LDA (VWN) predicts that CdRhPdZn in F-43m has a density of states within about 0.2 eV of the Fermi level of 0.238 states/eV per atom and a mean Fermi velocity of 7.556 10⁵ m/s.
DFT-PBEsol gives CsCl-type VRu a density of states within about 0.2 eV of the Fermi level of 1.593 states/eV per atom and a mean Fermi velocity of 3.049 10⁵ m/s.
rVV10 gives Nb3Se2Te4 in P3m1 (at 4 GPa) a density of states within about 0.2 eV of the Fermi level of 1.029 states/eV per atom.
OFR2 gives AlB2-type WB2 in P6/mmm a density of states within about 0.2 eV of the Fermi level of 0.463 states/eV per atom and a mean Fermi velocity of 7.176 10⁵ m/s.
vdW-DF2 gives SrRhGe3 in I4mm (external pressure of 10 GPa) a density of states within about 0.2 eV of the Fermi level of 0.367 states/eV per atom.
HSE03 predicts that TaPd2Ni in P4/mmm (under biaxial strain of -2.4% in the (001) plane) has a density of states within about 0.2 eV of the Fermi level of 0.690 states/eV per atom, a spin polarisation near the Fermi level of 78.21 %, a largest spin moment on one atom of 0.422 μB, an energy relative to the unstrained cell of 17.90 meV/atom and a mean in-plane stress, positive in tension of -8.850 GPa.
DFT-HSE06 predicts that BaCaN4 in C2 (-2% biaxial strain in the (001) plane) has a density of states within about 0.2 eV of the Fermi level of 0.333 states/eV per atom.
DFT-PBEsol predicts that Hf3Al2B4 in R32 (+1.6% uniaxial deformation along [1-100]) has a density of states within about 0.2 eV of the Fermi level of 0.125 states/eV per atom, an energy relative to the unstrained cell of 2.764 meV/atom and a uniaxial stress, positive in tension of 4.510 GPa.
DFT-r2SCAN gives YTiAl4 in F-43m a density of states within about 0.2 eV of the Fermi level of 0.447 states/eV per atom, a Drude plasma energy (mean over directions) of 2.662 eV and a resistivity times mean free path, ρλ (mean over directions) of 25.71 10⁻¹⁶ Ω m².
DFT-HSE06 predicts that TiAgB in Cmcm (under biaxial strain of +2.4% in the (100) plane) has a density of states within about 0.2 eV of the Fermi level of 0.332 states/eV per atom, an energy relative to the unstrained cell of 12.00 meV/atom and a mean in-plane stress, positive in tension of 6.345 GPa.
DFT-HSE06 predicts that Hf2RuRh in Fm-3m (using the Ti2RuRh cell parameters) has a density of states within about 0.2 eV of the Fermi level of 0.569 states/eV per atom and a mean Fermi velocity of 5.302 10⁵ m/s.
DFT-r2SCAN predicts that InGa3NAs3 in Amm2 has a density of states within about 0.2 eV of the Fermi level of 0.177 states/eV per atom.
DFT-HSE06 gives Ti4IrAg in P4/mmm a density of states within about 0.2 eV of the Fermi level of 0.341 states/eV per atom, a shear modulus (Hill average) of 84.03 GPa, a Young's modulus (Hill average) of 212.3 GPa, an elastic constant C11 of 304.1 GPa, an elastic constant C12 of 69.90 GPa and an elastic constant C13 of 111.1 GPa.
DFT (LDA) gives Ag2CuSbTe4 in I-42m a density of states within about 0.2 eV of the Fermi level of 0.457 states/eV per atom, a shear modulus (Hill average) of 11.19 GPa, a Young's modulus (Hill average) of 31.40 GPa, an elastic constant C11 of 65.81 GPa, an elastic constant C12 of 47.85 GPa and an elastic constant C13 of 49.19 GPa.
HISS gives Lu2MnCo2 in Immm a density of states within about 0.2 eV of the Fermi level of 0.432 states/eV per atom, a spin polarisation near the Fermi level of 2.20 % and a largest spin moment on one atom of 4.333 μB.
r2SCAN+rVV10 gives Ti2Ni in I4/mmm a density of states within about 0.2 eV of the Fermi level of 0.692 states/eV per atom and a mean Fermi velocity of 3.768 10⁵ m/s.
r2SCAN-L gives CaZr2Ni2 in I4/mmm a density of states within about 0.2 eV of the Fermi level of 0.576 states/eV per atom.
DFT-PBEsol gives half-Heusler MgPdSb a density of states within about 0.2 eV of the Fermi level of 0.409 states/eV per atom, a mean Fermi velocity of 8.201 10⁵ m/s, a Drude plasma energy (mean over directions) of 6.207 eV and a resistivity times mean free path, ρλ (mean over directions) of 11.31 10⁻¹⁶ Ω m².
LAK predicts that Ti2Ag in I4/mmm has a density of states within about 0.2 eV of the Fermi level of 0.596 states/eV per atom and a mean Fermi velocity of 3.713 10⁵ m/s.
DFT-r2SCAN predicts that ZrHfMo in I4mm has a density of states within about 0.2 eV of the Fermi level of 1.396 states/eV per atom, a mean Fermi velocity of 3.221 10⁵ m/s, a Drude plasma energy (mean over directions) of 5.094 eV, a Drude plasma energy (in the basal plane) of 5.466 eV, a Drude plasma energy (along c) of 4.252 eV and a resistivity times mean free path, ρλ (mean over directions) of 7.473 10⁻¹⁶ Ω m².
HISS predicts that Fe2CoGe in P4/mmm (under biaxial strain of +0.5% in the (100) plane) has a density of states within about 0.2 eV of the Fermi level of 0.302 states/eV per atom, a spin polarisation near the Fermi level of -24.61 %, a largest spin moment on one atom of 3.280 μB, an energy relative to the unstrained cell of 0.109 meV/atom and a mean in-plane stress, positive in tension of 0.740 GPa.
optPBE-vdW predicts that osbornite (TiN) (under biaxial strain of +1.5% in the (001) plane) has a density of states within about 0.2 eV of the Fermi level of 0.455 states/eV per atom, a mean Fermi velocity of 6.569 10⁵ m/s, a Drude plasma energy (mean over directions) of 7.337 eV, a Drude plasma energy (in the basal plane) of 7.264 eV, a Drude plasma energy (along c) of 7.481 eV and a resistivity times mean free path, ρλ (mean over directions) of 6.231 10⁻¹⁶ Ω m². Experiment gives unstrained TiN (Fm-3m) a plasma energy of 7 eV.
DFT-PBEsol gives Ni2SnSb in R-3m (on the lattice of Au2SnSb) a density of states within about 0.2 eV of the Fermi level of 0.703 states/eV per atom and a mean Fermi velocity of 5.196 10⁵ m/s.
DFT-PBEsol predicts that HgTaPd in P4/nmm has a density of states within about 0.2 eV of the Fermi level of 0.433 states/eV per atom.
DFT (LDA) predicts that Sc4PdAg3 in P4/mmm has a density of states within about 0.2 eV of the Fermi level of 0.858 states/eV per atom.
optB88-vdW gives IrB in Pnma (remark: doubtful) a density of states within about 0.2 eV of the Fermi level of 0.126 states/eV per atom and an energy relative to the P4/nmm structure of -38.99 meV/atom.
DFT-PBEsol gives Sn2Pb3Si3 in Cmm2 (under biaxial strain of -1% in the (001) plane) a density of states within about 0.2 eV of the Fermi level of 0.206 states/eV per atom, an energy relative to the unstrained cell of 1.097 meV/atom and a mean in-plane stress, positive in tension of -0.564 GPa.
DFT (LDA) predicts that HfSeTe in P3m1 (+3.6% [11-20] uniaxial strain, lateral dimensions fixed) has a density of states within about 0.2 eV of the Fermi level of 0.226 states/eV per atom.
revTPSS gives ZrMoN in P4/nmm (at 4 GPa) a density of states within about 0.2 eV of the Fermi level of 0.417 states/eV per atom.
DFT-HSE06 predicts that NiAl3 in C2/m (+2% [100] uniaxial strain, lateral dimensions fixed) (remark: doubtful: it relaxed to a cell whose proportions differ from the given one's by over 8%) has a density of states within about 0.2 eV of the Fermi level of 0.321 states/eV per atom, a mean Fermi velocity of 8.559 10⁵ m/s, an energy relative to the unstrained cell of 4.484 meV/atom and a uniaxial stress, positive in tension of 4.634 GPa.
DFT-HSE06 predicts that La3ZnGa2 in P4/mmm has a density of states within about 0.2 eV of the Fermi level of 0.609 states/eV per atom, a shear modulus (Hill average) of 30.08 GPa, a Young's modulus (Hill average) of 75.60 GPa, an elastic constant C11 of 78.93 GPa, an elastic constant C12 of 33.12 GPa and an elastic constant C13 of 40.68 GPa.
LAK gives Sc3RuAg2 in P4/mmm (+2% uniaxial deformation along [001]) a density of states within about 0.2 eV of the Fermi level of 0.667 states/eV per atom, an energy relative to the unstrained cell of 1.957 meV/atom and a uniaxial stress, positive in tension of 1.235 GPa.